AlF3, lattice Al atom given an initial recoil energy, α-AlF3, 6-fold F-coordinated knock-on atom, 176-atom supercell, 0 K, kick direction about 3° from [10-10], 40° from the nearest bond, impact parameter 1.1 Å to the F atom 1.4 Å ahead, a single 81 eV recoil event; PBEsol on r2SCAN geometries (remark: not checked against measurements); trajectory's peak potential energy above that of the defect-free crystal 47.64 eV